Computed values

Formula, Symmetry, Case, Method, Result, experimental value
YZnB4, Cmmm, -, DFT (PBE), volume 10.3 Å³/atom, -
cobalt trifluoride, R-3c, nonmagnetic calculation, r²SCAN+U, density 4.83 g/cm³, CoF3 (phase not stated): density 3.88 g/cm³ (hexagonal crystals)